Calculated properties

| compound | space group | theory | result | expt. |
|---|---|---|---|---|
| Co2VSi | Fm-3m | r2SCAN meta-GGA | density 7.34 g/cm³; energy above competing phases -54 meV/atom; cohesive energy 5.15 eV/atom; states at Fermi level 0.66 per eV per atom | - |
| MoRuSi | Pnma | r2SCAN meta-GGA | density 8.94 g/cm³; energy above competing phases 52 meV/atom; cohesive energy 5.93 eV/atom; states at Fermi level 0.50 per eV per atom | - |
| tetragonal PaCuO4 | I4/mcm, #140 | r2SCAN meta-GGA | density 8.54 g/cm³; energy above competing phases 69 meV/atom; cohesive energy 6.01 eV/atom | - |
| orthorhombic TaAgCs2Te4 | Fddd, #70 | r²SCAN+rVV10 | density 5.49 g/cm³; energy above competing phases -1 meV/atom; cohesive energy 3.67 eV/atom | - |
| triclinic RbCs6SiAs7S15 | P1, #1 | r²SCAN+rVV10 | density 3.36 g/cm³; energy above competing phases 31 meV/atom; cohesive energy 3.41 eV/atom | - |
| triclinic K9HC13O(OH)8 | P-1, #2 | r²SCAN+rVV10 | density 2.19 g/cm³; energy above competing phases 49 meV/atom; cohesive energy 4.83 eV/atom | - |
| orthorhombic CuNiCe | Pnma, #62 | r2SCAN meta-GGA | density 8.51 g/cm³; cohesive energy 4.39 eV/atom; states at Fermi level 1.156 per eV per atom | - |
| tetragonal DyOF | P4/nmm, #129 | r2SCAN meta-GGA | density 8.26 g/cm³; energy above competing phases 17 meV/atom | DyOF (phase not stated): density = 8.18 g/cm³ |